First-principles data

Calculations on the reaction 1/2 S2(g) → S(surface) on initially clean Mo(211) after adsorption of 12.4 S atoms per nm² (cell area 0.97 nm²) with RPBE//r²SCAN+rVV10 (remark: r2SCAN+rVV10 missed its lab check; a rebuilt layer, which a real surface needn't reach; r2SCAN+rVV10's magnetism here may be an artefact) yield a ΔE_r averaged over coverage from 0 to this value of -2.27 eV and a mean differential reaction energy over the coverage step from 8.3 per nm² to this coverage of -1.21 eV.